DFT results

We ran r2SCAN on the Ge atom at the [1-100]-axis symmetric tilt grain boundary on the (11-23) plane of hcp Ru (solute on the Ru site 0.6 Å away from the interface plane, boundary area of 0.83 nm² per solute atom) (remark: this method missed its lab check) and found that its solute segregation energy, referenced to a substitutional site in bulk Ru (negative values favour segregation) is -1.06 eV.